First-principles data

Ge1 S4 Sn1 (P2/m, No. 10), nanosheet, number of layers: 1
functional: PBE+D3(BJ)
mean distance to the nearest neighbour: 2.461 Å
height between the outermost atoms: 2.920 Å
lattice constant a: 3.540 Å
lattice constant b: 6.147 Å

NaMnSb (sodium manganese antimonide) (P4/nmm, No. 129), (100) surface plane, thickness t = 4.3 Å
functional: PBEsol
remark: not the ground state
mean distance to the nearest neighbour: 2.731 Å
distance between the film's outermost nuclei: 2.340 Å
shortest distance between two atoms: 2.579 Å

2H-PbI$_2$, nanosheet, number of layers: 1
functional: PBE+D3(BJ)
mean distance to the nearest neighbour: 3.244 Å
height between the outermost atoms: 3.813 Å
lattice constant a: 4.545 Å

In2GaAlAs4 (Cm), (010) surface, 8.4 Å film
functional: PBE
mean distance to the nearest neighbour: 2.521 Å
distance between the film's outermost nuclei: 6.997 Å
shortest distance between two atoms: 2.458 Å

Cd5SeTe4 (R3m), (11-20) surface, 4.6 Å film
functional: PBE
mean distance to the nearest neighbour: 2.731 Å
distance between the film's outermost nuclei: 2.917 Å
shortest distance between two atoms: 2.604 Å

theta-Al2O3 (C2/m), (001) surface, 16.4 Å film
functional: PBEsol
mean distance to the nearest neighbour: 1.775 Å
distance between the film's outermost nuclei: 15.37 Å
shortest distance between two atoms: 1.709 Å

InTaO2S2 (Cmmm), (100) surface, 10.1 Å film
functional: PBE
mean distance to the nearest neighbour: 2.134 Å
distance between the film's outermost nuclei: 9.354 Å
shortest distance between two atoms: 1.867 Å

LaY (R-3m), (10-10) surface, 5.3 Å film
functional: PBE
mean distance to the nearest neighbour: 3.402 Å
distance between the film's outermost nuclei: 3.696 Å
shortest distance between two atoms: 3.364 Å

(11$\bar{2}$0) As1 Cd2 Mg1 P1 surface (P3m1, No. 156), thickness t = 8.4 Å
functional: PBEsol
mean distance to the nearest neighbour: 2.621 Å
distance between the film's outermost nuclei: 7.082 Å
shortest distance between two atoms: 2.548 Å

CdZn$_3$O$_4$ (cadmium zinc oxide) (Cm, No. 8), (010) surface plane, thickness t = 6.6 Å
functional: PBEsol
mean distance to the nearest neighbour: 1.936 Å
distance between the film's outermost nuclei: 5.340 Å
shortest distance between two atoms: 1.863 Å

beta-Si3N4 (P63/m), (0001) surface, 4.4 Å film
functional: PBEsol
mean distance to the nearest neighbour: 1.669 Å
distance between the film's outermost nuclei: 3.616 Å
shortest distance between two atoms: 1.612 Å

CdSnP2 (P3m1), (11-20) surface, 6.2 Å film
functional: PBEsol
mean distance to the nearest neighbour: 2.477 Å
distance between the film's outermost nuclei: 4.738 Å
shortest distance between two atoms: 2.400 Å

CoSi$_2$ (cobalt silicide) (P4/mmm, No. 123), (110) surface plane, thickness t = 5.7 Å
functional: PBEsol
mean distance to the nearest neighbour: 2.283 Å
distance between the film's outermost nuclei: 4.062 Å
shortest distance between two atoms: 2.231 Å

Ge2 O3 Se5 Sn2, nanosheet
functional: PBEsol
mean distance to the nearest neighbour: 2.252 Å
height between the outermost atoms: 3.387 Å
lattice constant a: 6.864 Å
lattice constant b: 11.80 Å
mean distance from O to its 3 nearest neighbours: 2.111 Å
mean distance from Se to its 3 nearest neighbours: 2.602 Å

orthorhombic BaCl2 (Pnma), (001) surface, 9.4 Å film
functional: r2SCAN
mean distance to the nearest neighbour: 3.057 Å
shortest distance between two atoms: 3.025 Å

(100) intermetallic Co$_2$Pt$_3$Ni surface (C2/m, No. 12), thickness t = 13.1 Å
functional: PBEsol
mean distance to the nearest neighbour: 2.555 Å
distance between the film's outermost nuclei: 10.92 Å
shortest distance between two atoms: 2.529 Å

YbBiSb (Amm2), (010) surface, 6.9 Å film
functional: PBE
mean distance to the nearest neighbour: 3.175 Å
distance between the film's outermost nuclei: 4.976 Å
shortest distance between two atoms: 3.023 Å

(11$\bar{2}$0) C1 Hf2 N1 surface (R$\bar{3}$m, No. 166), thickness t = 4.8 Å
functional: PBEsol
mean distance to the nearest neighbour: 2.213 Å
distance between the film's outermost nuclei: 3.295 Å
shortest distance between two atoms: 2.195 Å

intermetallic PdHg, film, in (110) orientation,, approximately 11 Å thick, with In on the outermost Hg sites
functional: LDA
mean distance to the nearest neighbour: 2.787 Å
height between the outermost atoms: 8.783 Å
distance from a replaced site to the nearest atom of the rest of the film: 2.819 Å

Zn$_2$SnO$_4$ (zinc tin oxide) (Pbam, No. 55), (010) surface plane, thickness t = 4.9 Å
functional: r2SCAN
mean distance to the nearest neighbour: 1.921 Å
distance between the film's outermost nuclei: 3.103 Å
shortest distance between two atoms: 1.889 Å

TiNbSi$_4$ (titanium niobium silicide) (Pmma, No. 51), (100) surface plane, thickness t = 3.6 Å
functional: PBEsol
mean distance to the nearest neighbour: 2.449 Å
distance between the film's outermost nuclei: 2.213 Å
shortest distance between two atoms: 2.373 Å

(001) monoclinic HfO$_2$ surface (P2$_1$/c, No. 14), thickness t = 10.5 Å
functional: PBE
mean distance to the nearest neighbour: 1.999 Å
distance between the film's outermost nuclei: 9.991 Å
shortest distance between two atoms: 1.971 Å

K2Sn2AsSb (P3m1), (11-20) surface, 6.5 Å film
functional: PBE
mean distance to the nearest neighbour: 2.946 Å
distance between the film's outermost nuclei: 5.681 Å
shortest distance between two atoms: 2.605 Å

B2 CoGa (Pm-3m), (110) surface, 6.1 Å film
functional: PBE
mean distance to the nearest neighbour: 2.466 Å
distance between the film's outermost nuclei: 4.398 Å
shortest distance between two atoms: 2.421 Å

(10$\bar{1}$0) wurtzite CdTe surface (P6$_3$mc, No. 186), thickness t = 7.9 Å
functional: PBEsol
mean distance to the nearest neighbour: 2.753 Å
distance between the film's outermost nuclei: 5.880 Å
shortest distance between two atoms: 2.711 Å

(001) C54 TiGe$_2$ surface, thickness t = 6.6 Å
functional: PBEsol
mean distance to the nearest neighbour: 2.641 Å
distance between the film's outermost nuclei: 4.573 Å
shortest distance between two atoms: 2.578 Å

PbO (Pmn21), sheet, 3 layers
functional: PBE+D3(BJ)
mean distance to the nearest neighbour: 2.246 Å
height between the outermost atoms: 14.75 Å
mean spacing of the layers: 5.991 Å

Mo1 Se2 Te2 W1, nanosheet
functional: PBEsol
mean distance to the nearest neighbour: 2.580 Å
height between the outermost atoms: 3.752 Å
lattice constant a: 3.375 Å
lattice constant b: 5.823 Å
mean distance from Se to its 3 nearest neighbours: 2.523 Å
mean distance from Te to its 3 nearest neighbours: 2.703 Å

(001) intermetallic Fe$_2$CoPt surface (Cmcm, No. 63), thickness t = 4.1 Å
functional: PBEsol
mean distance to the nearest neighbour: 2.404 Å
distance between the film's outermost nuclei: 2.234 Å
shortest distance between two atoms: 2.362 Å

AuCuSn8 (C222), (100) surface, 6.7 Å film
functional: PBE
mean distance to the nearest neighbour: 2.779 Å
distance between the film's outermost nuclei: 4.540 Å
shortest distance between two atoms: 2.678 Å

(100) C2 Ge1 Si3 surface (I$\bar{4}$m2, No. 119), thickness t = 9.8 Å
functional: PBEsol
remark: doubtful: the k-mesh, or the interpolation on it, may be too coarse
mean distance to the nearest neighbour: 1.961 Å
distance between the film's outermost nuclei: 9.616 Å
shortest distance between two atoms: 1.815 Å

Bi1 Sb1 Te3 (P2/m, No. 10), nanosheet, number of layers: 1
functional: PBE+D3(BJ)
mean distance to the nearest neighbour: 3.037 Å
height between the outermost atoms: 7.537 Å
lattice constant a: 4.286 Å
lattice constant b: 7.449 Å